| Compound | Space group | System | Theory | Remark | Result |
|---|---|---|---|---|---|
| CsBH4 | F-43m | (001) surface, 3.6 Å film | DFT-LDA | - | calculated band-gap energy 5.12 eV |
| GaIn3N3As | Pm | - | r2SCAN+rVV10 | - | reflectance at 589 nm 25.05 %; refractive index at a wavelength of 589 nm 2.948; extinction coefficient κ (λ = 589 nm) 0.385; refractive index at a wavelength of 193 nm 2.068; extinction coefficient κ (λ = 193 nm) 1.722 |
| Sr₅Ga₂Bi | Fmmm | - | HISS | - | density of states within about 0.4 eV of the Fermi energy 0.681 states/eV per atom |
| CsLiCd₃O₄ | Cm | - | DFT (r2SCAN) | - | polycrystalline transverse sound velocity 2.104 km/s; θD from the mean sound velocity 279.1 K |
| Y₄Pd₃Cu | Pmm2 | - | BEEF-vdW | - | density of states within about 0.4 eV of the Fermi energy 0.706 states/eV per atom |
| (1 0 0)-oriented IrBiSb surface | P2₁/c | 18.3 Å film | rev-vdW-DF2 | doubtful | work function 4.60 eV |
| RhCuAl₂ | Fm3̄m | aluminum-site tin, 1 in 16 | MACE-MPA-0 (machine-learned potential) | - | energy of substitution 1.63 eV |
| Rh₈Cu | I4/mmm | - | BLYP | doubtful: it includes the strain energy of another functional's geometry | enthalpy of formation 0.12 eV atom⁻¹ |
| TaNbRu6 | I4/mmm | neutral Ta vacancy, 32-atom cell, from the pure elements | r2SCAN+SOC | doubtful: it includes the strain energy of another functional's geometry | formation energy E_f 4.53 eV |
| ZrVPt₆ | P4/mmm | - | PBEsol+DMFT | - | largest screened d-shell local moment in the paramagnetic phase 1.553 μB; maximum short-time (τ = 0) d-shell moment 2.289 μB |
| NaH4AsO5 | P21/m | Mo substituting for As, 1 in 4 | hybrid DFT (HSE06) | - | cell length a 5.688 angstrom; lattice parameter b 7.184 angstrom; lattice parameter c 5.917 angstrom; mean dopant–neighbour distance over the 4 closest atoms 1.828 angstrom; volume change per atom 2.997 % |
| GaS₂ | P1̄ | freestanding sheet, 2 layers | rSCAN | - | ionization potential (IP) 5.29 eV |
| tantalum pentoxide | Pmmn | - | DFT (PBEsol) | - | cell length a 3.838 angstrom; lattice parameter b 12.99 angstrom; lattice parameter c 3.869 angstrom |
| LaNi₂SbC | Cmcm | - | DFT (PBEsol) | - | enthalpy of formation -0.35 eV atom⁻¹ |
| (0001)-oriented La₄Zn₂In surface | R3̄m | 8.4 Å film | SevenNet-0 (machine-learned potential) | - | surface energy per unit area 0.46 J/m^2 |
| Cd₂GeAs₄ | Pnma | arsenic-site aluminum (3-fold site), 1 in 16 | DFT-LDA | - | calculated ε(lowest unoccupied) − ε(highest occupied) 0.031 eV |
| CaCuO2 | P4/mmm | Ta substituting for Cu, 1 in 8 | DFT (r2SCAN) | - | energy of substitution -3.60 eV |
| (0 1 0)-oriented ScRh₆Ga₅ surface | Cmmm | 12.8 Å film | r2SCAN+SOC | - | work function 4.93 eV |
| Ra2TeH2 | - | (101) film, about 8 Å thick (on the ordered crystal's own axes), with Cl for the outermost H | hybrid DFT (HSE06) | - | calculated direct gap Eg,dir 2.802 eV |
| Ca2ScSbO6 | Fm-3m | - | DFT (PBEsol) | doubtful | hole effective mass (harmonic mean over directions) 1.130 m0 |
| ordered In₀.₈₇₅Ga₀.₁₂₅P₀.₇₅As₀.₂₅ | Pm | neutral indium-on-arsenic antisite defect (next to 4 In), 32-atom cell, from the pure elements | AM05 | doubtful: it includes the strain energy of another functional's geometry | formation energy E_f 2.17 eV |
| Sc₄TlIn₃Se₈ | R3̄m | - | DFT (r2SCAN) | doubtful | electron effective mass 0.77 m0 |
| HfGe3O8 | P2/m | - | DD-r2SCANH | - | calculated widest band gap in the vicinity of the Fermi level 4.507 eV; calculated ε(lowest unoccupied) − ε(highest occupied) 4.507 eV |
| Ir₃Pt | I4/mmm | neutral iridium vacancy (site 2 of 2), 32-atom cell | TM | - | density of states within about 0.4 eV of the Fermi energy 1.113 states/eV per atom |
| (0 1 0)-oriented Mg₂Y₂Cu surface | Ibam | 13.5 Å film | DFT (r2SCAN) | - | average distance from each atom to its closest neighbor 2.809 angstrom; separation of the film's two opposite outermost atomic planes 11.22 angstrom; minimum interatomic distance 2.734 angstrom |
| scheelite-type scandium vanadate | - | scandium-site nickel, 1 in 10 | r2SCAN+rVV10 | - | energy of substitution 9.40 eV |
| (101̄0)-oriented La₆RhSn₂ surface | P6̄2m | 14.7 Å film | BLYP | - | calculated band-gap energy 0.00 eV |
| Ag2CdGeSeTe3 | Cm | (010) surface, 4.4 Å film | hybrid DFT (HSE06) | - | ionization potential (IP) 5.75 eV |
| Mn₂IrCo₂PtAl₂ | P4̄m2 | cobalt-site iron (site 1 of 2), 1 in 8 | DFT (PBEsol) | - | density of states within about 0.4 eV of the Fermi energy 0.462 states/eV per atom; spin polarization near the Fermi level 71.64 %; total magnetization of the cell 35.03 μB; maximum local spin moment 3.142 μB |
| (112̄0)-oriented alpha-sodium cobalt oxide surface | - | 7.2 Å film | DFT (r2SCAN) | doubtful: the run may have ended in a false, metastable or unconverged electronic or spin state | surface energy per unit area 1.98 J/m^2 |
| (1 0 0)-oriented NiAl₂ surface | C2/m | 6.4 Å film | DFT (r2SCAN) | - | surface energy per unit area 1.15 J/m^2 |
| Co₂PtSi₂ | - | (100)-oriented slab, about 13 Å thick (on the ordered crystal's own axes), with Ni for the outermost Co | DFT (PBEsol) | - | density of states within about 0.2 eV of the Fermi energy 0.652 states/eV per atom |